HSE12 predicts that the (001) surface of Ti2Rh3 (I4/mmm) (14.9 Å film) has a computed band gap of 0.00 eV.

r²SCAN predicts that tetragonal SrZnCl4(001) (I41/a) (7.1 Å film) has a computed band gap of 5.28 eV.

GGA-PBEsol predicts that the (100) surface of K2CdGeO4 (I-4) (8.8 Å film) has a computed band gap of 2.08 eV.

SG4 gives rhombohedral Po2Bi2S (R-3m) a computed band gap of 0.00 eV.